## bare (0001)-oriented ruthenium surface, surface Ru atom (bonded to 9 Ru, and to Cl of the adsorbate; level with the adsorbate-free surface's top heavy atom; one of 2 alike) beside intact adsorbed PCl3, adsorbed at an areal density of 0.99/nm²
PBEsol ΔSCF on r2SCAN+rVV10 geometries results
remark: its lab check passed, but had no case like this; at best metastable, as a reacted form is lower
core-level Ru 3d5/2 binding energy (from the Fermi level, calibrated to one measured line): 279.77 eV
core-level Ru 3d5/2 binding-energy shift (relative to the substrate's own line): -0.22 eV

## bare RuAl(110), surface Ru atom (bonded to 6 Al and 4 Ru, and to 2 C of the adsorbate; 0.2 Å above the adsorbate-free surface's top heavy atom; one of 3 alike) beside intact adsorbed (benzene)(1,3-cyclohexadiene)ruthenium, coverage 1.00 per nm²
PBEsol ΔSCF on r2SCAN+rVV10 geometries results
remark: its lab check passed, but had no case like this; partly dissociated, with a bond stretched by over 18%; its calibration, in a metal, may not carry over; at best metastable, as a reacted form is lower
core-level Ru 3d5/2 binding energy (from the Fermi level, calibrated to one measured line): 279.00 eV